{"formula": "an isolated pair of neutral Te and Au atoms", "case": "lowest electronic state found, relative to the separate atoms", "xc": "scalar-relativistic PBE0", "remark": "not checked against measurements", "interatomic potential at 1.5 Å [eV]": 35.43, "interatomic potential at 1.6 Å [eV]": 21.75, "interatomic potential at 1.8 Å [eV]": 6.977, "interatomic potential at 2 Å [eV]": 0.769, "interatomic potential at 2.2 Å [eV]": -1.631, "interatomic potential at 2.4 Å [eV]": -2.332}
{"formula": "gas-phase reaction TeH(OtBu) → TeH(OH) + Me2C=CH2", "xc": "ωB97M-V//PBE0-D3(BJ)", "remark": "not checked against measurements", "Δ‡H at 298 K (one step) [kJ mol⁻¹]": 226.1, "Gibbs free energy of activation at 298 K and 1 bar (one step) [kJ mol⁻¹]": 222, "Gibbs free energy of activation at 500 K and 1 bar (one step) [kJ mol⁻¹]": 220, "Gibbs free energy of activation at 700 K and 1 bar (one step) [kJ mol⁻¹]": 217}
{"formula": "a-SiO2 surface at a coverage of 4.1 OH/nm²", "case": "band of the antisymmetric C-H stretch of CH2 bonded to two C (mixed with the antisymmetric C-H stretch of CH2 bonded to C and Si; one mode per cell) at the reacting site after the step O-H* + Si(nPr)Cl3 → O-Si(nPr)Cl2* + HCl, computational cell 1.5 nm² in area", "xc": "rev-vdW-DF2", "remark": "not checked against measurements; one small patch, and a learned potential made the glass; the product may have lower forms", "absolute IR intensity A per cell (E-field perpendicular to the surface) [km/mol]": 3.7}
{"formula": "interstitial H in amorphous In-Ga-Zn oxide (In:Ga:Zn = 4:2:3)", "case": "168-atom sample no. 1", "xc": "r²SCAN + transition-state theory", "remark": "a learned potential made the glass; the activation energy is too high, to judge by measurements", "Ea of defect diffusion in charge state +1, 100–400 °C [eV]": 1.40, "log₁₀(D₀ / cm² s⁻¹) for charge state +1, 100–400 °C": -0.8}
{"formula": "a-SiN:H with 20 at.% H (Si44N62H26 model)", "case": "one N2 molecule, lowest-energy site in one cell, centered 2.9 Å from the nearest atom of the pristine glass, shortest contact N–H 2.42 Å", "xc": "r²SCAN+rVV10", "remark": "not checked against measurements; the glass is a bond-switching model; for the intact gas, which may also react with the glass", "E(host + dissolved gas) − E(host) − E(free gas) [eV]": -0.36, "zero-point energy (ZPE) contribution to the energy of solution [eV]": 0.02}
{"formula": "atomic H adsorbed on bare Rh(111)", "case": "coverage 1.01 per nm²", "xc": "vdW-DF2", "minimum H-Rh distance between adsorbate H and surface Rh [Å]": 1.86}
{"formula": "a bilayer of α-In2Se3 (fourfold side up) on α-In2Se3 (fourfold side down) in AbBcA BaCcB stacking", "case": "under a vertical pressure of 8 GPa, sites lettered from the bottom, anions in capitals", "xc": "r²SCAN+rVV10", "remark": "not checked against measurements; a layer's own planes slip at some shifts, so it may keep its form only by symmetry; the stacking is a saddle in r2SCAN+rVV10 once the layers' own planes may shear", "VB maximum position w.r.t. the vacuum above the slab (at 0.42 of the Γ→K segment) [eV]": -4.708, "contribution of layer 1 from the bottom to the valence band maximum [%]": 51, "contribution of layer 2 from the bottom to the valence band maximum [%]": 49, "CBM energy at the Γ point referenced to the top-surface vacuum level [eV]": -4.206, "contribution of layer 1 from the bottom to the conduction band minimum [%]": 47, "contribution of layer 2 from the bottom to the conduction band minimum [%]": 53}
{"formula": "gaseous AlMe2(PH3)", "case": "name: dimethyl(phosphine)aluminium", "xc": "ωB97M-V without VV10//ωB97X-D3(BJ)", "remark": "not checked against measurements", "average static electronic dipole polarizability [Å³]": 16.3}
{"formula": "N dangling bond (backed by two Si) near the interface of Si2N2O on Si(001)", "case": "4.7 Å into the amorphous Si2N2O from interface 2, total charge 0, reaction: N-H + H′2 → N-H′ + HH′", "xc": "r²SCAN+rVV10", "remark": "one path at one site in one model; not checked against measurements", "forward reaction barrier [eV]": 2.71, "Ea,rev [eV]": 2.71, "ΔE = E_final − E_initial [eV]": 0.00}
{"formula": "amorphous HfO2 with 6.7×10¹⁴ OH/cm²", "case": "HfI4 adsorbed on a full inhibitor layer of (dimethylamino)trimethylsilane (bound by SiMe3(NMe2) + H* → SiC3H9* + C2H7N; 2.5 per nm²), cell footprint 1.19 nm², gas pressure set to 10 Pa", "xc": "transition-state theory on rev-vdW-DF2//r²SCAN+rVV10", "remark": "not checked against measurements; one patch of a glass that a learned potential made; with estimated vibrations", "log10(equilibrium coverage) of the molecularly adsorbed species at 250 °C, as a fraction of sites and with reactions neglected": -9.6}
{"formula": "hexagonal elemental ruthenium", "sg": "P6_3/mmc", "case": "(0001) I2 intrinsic stacking fault, stretched by 3% perpendicular to the plane, with the work term for that constant stress included", "xc": "LDA on r²SCAN geometries", "remark": "not checked against measurements", "fault energy per unit area [mJ/m²]": 531}
{"formula": "gas-phase dissociative electron attachment e⁻ + AlMe2(SiMe3) → AlMe(SiMe3)⁻ + CH3", "xc": "ωB97M-V//ωB97X-D3(BJ)", "remark": "not checked against measurements", "0 K thermochemical limit for the reaction [eV]": 2.37}